Computed values

Within r2SCAN meta-GGA, the alpha-Ir2NdSi2(105) surface is found to have a surface energy γ of 1.78 J/m2.